First-principles data

| Crystal | Symmetry | Method | Calculated least direct gap [eV] | Calculated band gap with spin-orbit coupling [eV] |
|---|---|---|---|---|
| Ba2ZnGeO | P21/m | HSE | 0.67 | 0.61 |